DFT results

Crystal & Theory & Nearest-neighbour distance to Fe at the preferred adsorption site [Å] & h$_{ad}$ at the global-minimum site (zero at the clean surface's outermost atom) [Å] & Bader charge in the most favourable adsorption site [e] & Size of the adatom's Hirshfeld spin moment at its lowest-energy binding site [μ_B] \\
\hline
silver adatom on iron (100) & RPBE & 2.75 & 1.99 & -0.28 & 0.09 \\